DFT results

| compound | symmetry | method | result |
|---|---|---|---|
| RhIrIn4 | P4/mmm | r2SCAN meta-GGA | unscreened intraband plasma energy 6.07 eV; minimum Drude plasma frequency over polarization directions 4.57 eV; lowest plasmon excitation energy 12.24 eV; negative of the ratio of the real to the imaginary part of the permittivity at 633 nm 0.17; solar absorptance of an opaque sample 44 %; T_lum (film thickness 10 nm) 56 % |
| SrIrSb2 | Immm | r2SCAN+rVV10 | unscreened intraband plasma energy 3.29 eV; minimum Drude plasma frequency over polarization directions 2.44 eV; lowest plasmon excitation energy 15.34 eV; solar absorptance of an opaque sample 53 %; T_lum (film thickness 10 nm) 32 %; width of the hyperbolic region 0.08 eV |
| YTaSn | P4/nmm | r2SCAN meta-GGA | unscreened intraband plasma energy 3.39 eV; minimum Drude plasma frequency over polarization directions 1.96 eV; lowest plasmon excitation energy 15.48 eV; solar absorptance of an opaque sample 50 %; T_lum (film thickness 10 nm) 25 %; width of the hyperbolic region 0.00 eV |
| Mg5Au4Zn2 | C2/m | r2SCAN meta-GGA | unscreened intraband plasma energy 6.31 eV; minimum Drude plasma frequency over polarization directions 5.55 eV; lowest plasmon excitation energy 10.83 eV; negative of the ratio of the real to the imaginary part of the permittivity at 633 nm 0.75; solar absorptance of an opaque sample 24 %; T_lum (film thickness 10 nm) 20 % |
| HfCrC | P-62m | r2SCAN meta-GGA | unscreened intraband plasma energy 2.32 eV; minimum Drude plasma frequency over polarization directions 1.66 eV; lowest plasmon excitation energy 21.84 eV; solar absorptance of an opaque sample 48 %; T_lum (film thickness 10 nm) 18 %; width of the hyperbolic region 0.00 eV |
| UPb | I41/amd | r2SCAN meta-GGA | unscreened intraband plasma energy 2.87 eV; solar absorptance of an opaque sample 44 %; T_lum (film thickness 10 nm) 18 %; avg. Im ε_inter for λ from 800 to 2500 nm 31 |
| Ba2Au3AlSn4 | P-4m2 | r2SCAN meta-GGA | unscreened intraband plasma energy 4.21 eV; minimum Drude plasma frequency over polarization directions 2.59 eV; lowest plasmon excitation energy 11.50 eV; solar absorptance of an opaque sample 42 %; T_lum (film thickness 10 nm) 24 %; width of the hyperbolic region 0.00 eV |
| Zr4Ru2Rh | R-3m | r2SCAN meta-GGA | unscreened intraband plasma energy 4.42 eV; lowest plasmon excitation energy 12.15 eV; solar absorptance of an opaque sample 44 %; T_lum (film thickness 10 nm) 26 %; width of the hyperbolic region 0.00 eV; avg. Im ε_inter for λ from 800 to 2500 nm 22 |
| HfPt5Zn4 | P4/mmm | r2SCAN meta-GGA | unscreened intraband plasma energy 5.83 eV; minimum Drude plasma frequency over polarization directions 5.01 eV; lowest plasmon excitation energy 19.05 eV; negative of the ratio of the real to the imaginary part of the permittivity at 633 nm 0.79; solar absorptance of an opaque sample 34 %; T_lum (film thickness 10 nm) 35 % |
| Sc2Rh3Zn | P-3m1 | r2SCAN meta-GGA | unscreened intraband plasma energy 4.58 eV; minimum Drude plasma frequency over polarization directions 4.43 eV; lowest plasmon excitation energy 12.26 eV; negative of the ratio of the real to the imaginary part of the permittivity at 633 nm 0.21; solar absorptance of an opaque sample 43 %; T_lum (film thickness 10 nm) 31 % |
| HfPd5P | P4/mmm | r2SCAN meta-GGA | unscreened intraband plasma energy 2.90 eV; solar absorptance of an opaque sample 46 %; T_lum (film thickness 10 nm) 15 %; width of the hyperbolic region 0.00 eV; avg. Im ε_inter for λ from 800 to 2500 nm 25 |
| Mg2Ag2Ga | C2/m | r2SCAN meta-GGA | unscreened intraband plasma energy 5.89 eV; minimum Drude plasma frequency over polarization directions 5.21 eV; lowest plasmon excitation energy 10.74 eV; negative of the ratio of the real to the imaginary part of the permittivity at 633 nm 0.63; solar absorptance of an opaque sample 25 %; T_lum (film thickness 10 nm) 18 % |